- Ca4ScAg5 (P4/mmm): r²SCAN L* 83, CIE a* 0.00, b* value 13, chroma in the CIE L*a*b* colour space 13
- Ta8N (P42/mnm): r²SCAN L* 77, CIE a* 0.00, b* value 4, chroma in the CIE L*a*b* colour space 4
- Co7Ga (Fm-3m): r²SCAN L* 82, CIE a* 3, b* value 4, chroma in the CIE L*a*b* colour space 5
- Mg3Pd2In (P4/mmm): r²SCAN L* 90, CIE a* 0.00, b* value 6, chroma in the CIE L*a*b* colour space 6